| Formula | Symmetry | Functional | Bulk modulus [GPa] |
|---|---|---|---|
| GdLaH₂I₄ | C2/m | PET-OMat-S+D3(BJ) (machine-learned potential) | 26 |
| TaIr | Cmcm | PBEsol | 282 |
| GaCuSiSe₄ | Ama2 | PET-OMat-S (machine-learned potential) | 35 |
| intermetallic WNi₃ | P6₃/mmc | PBEsol | 266 |